Simulation summary

1. Ag interstitial in hydrogenated amorphous silicon carbonitride (a-SiCN:H, 21 at.% H), energetically preferred site of each cell, arithmetic mean over cells: r2SCAN+rVV10 on r2SCAN geometries (remark: not checked against measurements; the glass is a bond-switching model; the guest binds to a flaw of the glass in some cells; charge or spin leaves the guest in some cells) (0/-1) defect level above the top of the valence band 1.45 eV
2. NbOI₂-type NbOFCl monolayer with Cl-bridged metal dimers (Cl and F alternating on the bridges), in a form with the cell's two metals shifted opposite ways, on the polar form's lattice: DFT-r2SCAN (remark: not checked against measurements) relative energy (polar phase set to zero) -5.97 meV per 8-atom cell
3. α-Ga2O3 (R-3c) with In on 6.25% of the Ga sites (2.6×10²¹ cm⁻³), periodic array of neutral dopants, at the undoped r2SCAN lattice, no spin-orbit coupling: HSE06 on r2SCAN geometries (remark: not checked against measurements) change in VBM energy due to doping, with the host atom cores as reference -0.014 eV, retained spectral weight at the valence band maximum (VBM) 97 %, In share of the VB edge 2.2 %, CBM shift upon doping, with host-core alignment 0.007 eV, unfolded spectral weight of the conduction band minimum 99 %, indium character of the conduction band edge 5.1 %
4. 3C-SiC in F-43m, no. 216, Feᵢ diffusion, path: the lowest for long-range travel, charge +2: DFT-r2SCAN (remark: a change of spin could lower the barrier; not checked against measurements) lowest principal component of the activation elastic dipole tensor, transition state minus the orientation average of the ground state (positive if the crystal expands) -0.3 eV, middle eigenvalue of ΔP = P_saddle − ⟨P_ground state⟩, with ⟨ ⟩ the average over orientations (positive for lattice expansion) 11.3 eV, ΔP_max, largest principal elastic dipole of the transition state after subtracting the orientation-averaged ground-state dipole (positive for dilatation of the crystal) 23.4 eV